First-principles data

V8BaO16 (space group P-1); r2SCAN+U; E_f(V_O) at the surface: 2.93 eV
CaMg8Ga4 (space group I4/mmm); r2SCAN+rVV10; ρ: 3.16 g cm⁻³; energy relative to competing phases: 46 meV/atom; E_coh: 2.39 eV/atom; density of states at the Fermi level: 0.34 per eV per atom